Calculated properties

Compound & Case & Method & Remark & Result \\
\hline
bare RuAl (110) substrate & F atom (in F3Si; bonded to Si, and to Ru of the surface) of reacted SiF4 (split into F3Si (on Ru) and F (on Al and Ru)), areal coverage of 1.00 per square nanometer & PBEsol ΔSCF on r2SCAN+rVV10 geometries & its lab check passed, but had no case like this; other products may be lower & core-level F 1s binding energy (from the Fermi level, calibrated to one measured line) 685.22 eV \\
amorphous indium gallium zinc oxide (In:Ga:Zn = 5:1:6 in atomic ratio) with interstitial fluorine & fluoride site at q = -1, bond lengths F–In 2.09 Å and F–Zn 2.09 Å, E_F at the CBM, referenced to ½F2 & r2SCAN meta-GGA & a learned potential made the glass; not checked against measurements; one site in one model & formation energy (charge -1) -2.97 eV \\
reaction Zn(Me-amd)(C2H5)* → Zn(C2H5)* + Me-amd* on Ru(0001) & Me-amd: N,N'-dimethylacetamidinate & harmonic transition-state theory on rev-vdW-DF2 & this method missed its lab check on barriers; no saddle, as the path falls straight to the products; a reactant or product has no intact minimum & log10 of the backward rate constant in s⁻¹ (300 °C, per site at unit coverages) 9.1 \\
amorphous InGaZnO_x (In/Ga/Zn molar ratio 4/2/3) & In atom (bonded to 5 O; 3.93 Å from the defect) at an O vacancy holding one H (charge -1; as H on metal; the missing O was bonded to 1 In, 1 Ga and 1 Zn; nearest metals Ga at 1.4 Å, In at 1.8 Å, Zn at 2.2 Å, In at 3.2 Å and Zn at 3.3 Å) & r2SCAN meta-GGA & such values missed their lab check, which had only other elements; a learned potential made the glass; it may ionize in a larger cell; metals trap two of the electrons, and in HSE06 such forms are almost never as stable as charge +1 & quadrupole coupling C_Q of ¹¹⁵In -246 MHz; field-gradient asymmetry η 0.50 \\